First-principles data

Formula, Symmetry, Method, Energy of formation [eV per atom], experimental value
NdP, Fm-3m, DFT-r2SCAN, -1.8, -
NaSbSe2, C2/c, r2SCAN+rVV10, -0.8, -
InAgGeSe4, I-4, DFT-r2SCAN, -0.4, -
PbIrKH6, F-43m, DFT-r2SCAN, -0.2, -
SrLiP, Pnma, r2SCAN+rVV10, -1.2, -
4Hc-TaSe2, P63mc, optB86b-vdW, -0.8, -
PbVO4, I41/amd, DFT-r2SCAN, -1.9, -
InPb2Sn2, I4/mmm, DFT (LDA), 0.0, -
Tl8B2Se6BrCl, Cm, DFT-r2SCAN, -0.5, -
OsMn, Pm-3m, DFT-r2SCAN, -0.1, -
Hg6AsO7B, R3, DFT-r2SCAN, -0.9, -
AgLiSO4, I-4, r2SCAN+rVV10, -1.5, -
FeGeO3, P-1, DFT-r2SCAN, -1.6, -
AlTlO2, Pnma, DFT-r2SCAN, -2.3, -
Rb3C6H2, R-3m, r2SCAN+rVV10, -0.1, -
BaSi2, R-3m, DFT-r2SCAN, -0.3, BaSi2 (Pnma): formation enthalpy -36.6 kcal/mol (298 K)
Cd2O5S, C2/m, r2SCAN+D4, -1.5, -
L12 Pt3Ag, Pm-3m, DFT-r2SCAN, 0.0, -
fergusonite NbLaO4, C2/c, r2SCAN+rVV10, -3.5, -
NbRbO2Cl2, P2_1/m, r2SCAN+rVV10, -2.4, -
AcAlCaO4, I4mm, DFT-r2SCAN, -3.4, -
Rb2Ge2Se5, C2/c, DFT-r2SCAN, -0.8, -
Ir2Rh3Sr2B4, Fmmm, DFT-PBEsol, -0.6, -
TlLa3O, Pm-3m, r2SCAN+rVV10, -1.6, -
Co2CuGe, I4/mmm, DFT-r2SCAN, 0.1, -
MgCuSn, P4/nmm, DFT-PBEsol, -0.2, -
TlPd, Pm-3m, DFT-r2SCAN, -0.1, -
PtPdLi2H2, P4/mmm, DFT-r2SCAN, -0.5, -
Rh5ScP, P4/mmm, DFT-r2SCAN, -0.7, -
MoHf2Mg, Fm-3m, DFT-PBEsol, 0.1, -
ZrSe, P6_3/mmc, r2SCAN+rVV10, -1.3, -
Cs2Cu3Se3, Cm, DFT-PBEsol, -0.6, -